DFT results

* Ti2Nb2CN3 [Imm2]: r2SCAN formation enthalpy -1.40 eV atom⁻¹
* Hf3TaN4 [P4/mmm]: SCAN formation enthalpy -1.70 eV atom⁻¹
* Ca3La3As2PS3 [Cm]: r2SCAN formation enthalpy -2.07 eV atom⁻¹
* GaBAsSb [Pmm2]: HSE06 (remark: doubtful: it includes the strain energy of another functional's geometry) formation enthalpy 0.10 eV atom⁻¹
* ScBiOS2 [Ima2]: BLYP formation enthalpy -1.55 eV atom⁻¹
* MgSiN2 [Cm]: TPSS (remark: doubtful: it includes the strain energy of another functional's geometry) formation enthalpy -1.12 eV atom⁻¹
* Sr2PdPtH8 [C2/m]: r2SCAN formation enthalpy -0.54 eV atom⁻¹
* Ba3Se2Te [P-3m1]: PET-OMAD-S (machine-learned potential) formation enthalpy -1.93 eV atom⁻¹
* Be2Zn3Se3TeS [Cm]: rev-vdW-DF2 (remark: doubtful: it includes the strain energy of another functional's geometry) formation enthalpy -0.70 eV atom⁻¹
* TiMo3S2Se6 [P3m1]: rVV10 formation enthalpy -0.76 eV atom⁻¹
* ordered MgBiAs0.5P0.5 [C2]: PBEsol formation enthalpy -0.17 eV atom⁻¹
* Mo2RuAg [P4mm]: TM (remark: doubtful: it includes the strain energy of another functional's geometry) formation enthalpy 0.42 eV atom⁻¹
* ScAl3AsS3 [Immm]: r2SCAN formation enthalpy -0.84 eV atom⁻¹
* MgIn2Se2S2 [P1]: r²SCAN+D3(BJ) (remark: doubtful: it includes the strain energy of another functional's geometry) formation enthalpy -0.99 eV atom⁻¹
* InLaAg2 [Fm-3m]: HSE06 formation enthalpy -0.43 eV atom⁻¹
* MgTiSe3 [R-3]: PBEsol+SOC formation enthalpy -1.09 eV atom⁻¹
* LaAu2Si2 [I4/mmm]: MS2 (remark: doubtful: it includes the strain energy of another functional's geometry) formation enthalpy -0.61 eV atom⁻¹
* ordered LiMg0.5Cd0.5Sb [P-4m2]: MACE-MPA-0 (machine-learned potential) formation enthalpy -0.45 eV atom⁻¹
* Hg2CdTe3 [Imm2]: PBEsol formation enthalpy -0.22 eV atom⁻¹
* TaVGe [Imma]: r2SCAN formation enthalpy -0.28 eV atom⁻¹
* WVSiGe3 [Amm2]: MS-B86bl (remark: doubtful: it includes the strain energy of another functional's geometry) formation enthalpy -0.17 eV atom⁻¹
* WSTe [P-6m2]: HSE06+D3(BJ) formation enthalpy -0.50 eV atom⁻¹
* RbVCl3 [P63/mmc]: LDA (remark: not the ground state; doubtful: it includes the strain energy of another functional's geometry) formation enthalpy -1.77 eV atom⁻¹
* Sn3As2Se3S3 [P1]: PET-OMat-S (machine-learned potential) formation enthalpy -0.26 eV atom⁻¹
* Ni6SnSb [P-6m2]: r2SCAN formation enthalpy -0.11 eV atom⁻¹
* PbGe3 [R3m]: PET-MAD-S 1.6 (machine-learned potential) formation enthalpy 0.18 eV atom⁻¹
* Hf2MoPt [Fm-3m]: LDA formation enthalpy -0.64 eV atom⁻¹
* SrMg5N2Sb2 [I4/mmm]: PET-OMAD-S (machine-learned potential) formation enthalpy -0.69 eV atom⁻¹
* LiCa4Al3N6 [Im-3m]: PBEsol formation enthalpy -0.48 eV atom⁻¹
* TaMoSi [Cmcm]: r²SCAN+rVV10 formation enthalpy -0.36 eV atom⁻¹
* In3Al2NP4 [Imm2]: rMS-RPBEl (remark: doubtful: it includes the strain energy of another functional's geometry) formation enthalpy -0.33 eV atom⁻¹
* ordered Sc0.5Al0.5N [C2/m]: r2SCAN formation enthalpy -1.71 eV atom⁻¹